Within r2SCAN+rVV10, TMA adsorbed on Cl-terminated Si(111) with one Cl per outermost Si atom (adsorbed as the whole molecule, 0.87 per square nanometre) (remark: not checked against measurements; at best metastable, as a reacted form is lower in r2SCAN+rVV10) is found to have an E_ads (vs. ½ Al2Me6) of 0.18 eV.